Simulation summary

With r2SCAN meta-GGA, we obtain for S at the Σ13 (320)[001] symmetric tilt grain boundary in fcc Cu (1.45 solute atoms per nm²) (remark: this method missed its lab check) a min. E_seg, E(most stable segregation site) − E(most stable site in bulk Cu) of -0.88 eV.